DFT results

We ran r²SCAN+rVV10//rev-vdW-DF2 on the reaction Cu(hfac)* → Cu(CF3C(O)CC(CF3)O)* + H* on Al/Cu-terminated θ-CuAl2(101) (hfac: hexafluoroacetylacetonate) (remark: this method puts whole depositions too far uphill) and found that its reaction energy (each species adsorbed separately) is 0.45 eV. When the reaction Ti(N(CH3)2)3(Cp)* → Ti(CH3NCH2)(N(CH3)2)2(Cp)* + H* on N/Ti-terminated TiN(100) is calculated with r²SCAN+rVV10//rev-vdW-DF2 (remark: this method puts whole depositions too far uphill), the reaction energy (each species adsorbed separately) is -0.09 eV. We ran RPBE//rev-vdW-DF2 on CH3N(CH2)CH2_ads → CH3N(CH)CH2_ads + H_ads on aluminum-terminated Ni2Al3(10-11) (remark: not checked against measurements) and found that its reaction energy (each species adsorbed separately) is 0.40 eV. When decomposition of adsorbed CH2CCH to adsorbed CH2C and adsorbed CH on the Pt(111) surface is calculated with optB88-vdW//rev-vdW-DF2 (remark: not checked against measurements), the reaction energy (each species adsorbed separately) is -0.55 eV. We ran optB88-vdW//rev-vdW-DF2 on the reaction cyclo[C(CH3)CH(O)CHCCH]* → cyclo[C(CH3)CCCHCH(O)]* + H* on Ir(100) (remark: not checked against measurements) and found that its reaction energy (each species adsorbed separately) is -0.05 eV. We ran optB88-vdW//rev-vdW-DF2 on the reaction SiH2OC(CH3)(CHC(CH3)(O))* → acac* + SiH2* on Ru(10-11) (acac: acetylacetonate) (remark: not checked against measurements) and found that its reaction energy (each species adsorbed separately) is -0.59 eV. When the reaction SiH4* → SiH3* + H* on Si-terminated CoSi2(111) precovered with 1.8 PF3 per nm² (1.12 nm² cell) is calculated with r²SCAN+rVV10//rev-vdW-DF2 (remark: not checked against measurements), the reaction energy (each species adsorbed separately) is -1.23 eV. When the reaction OH* + AcOH → OAc* + H2O (surface group's replacement) on hydroxylated hexagonal La2O3(0001), with 10.0 OH per nm² (1.20 nm² cell) is calculated with RPBE//r²SCAN+rVV10 (remark: not checked against measurements; the product isn't quite the equation's), the reaction energy (from the separated reactants to the separated products) is -0.36 eV, the reaction energy (from the separated reactants to the adsorbed products, before desorption) is -0.51 eV and the desorption energy of the gaseous product is 0.14 eV.